First-principles data

Compound, Symmetry, Case, Functional, Remark, Defect formation enthalpy ΔHf [eV]
Y8S7, I4/mmm, "neutral V(Y) (site 1 of 3), 30-atom simulation cell, S-rich chemical potentials", vdW-DF2, doubtful, -3.29
SrRuCoO6, P312, "neutral H(i), 27-atom cell, chemical potentials of the pure elements", DFT-r2SCAN, -, -1.33